AlGa2N4Sc [Pm], ε_[010] = -2%, uniaxial | SevenNet-l3i5 (machine-learned potential) | average volume per atom 12.0 Å^3/atom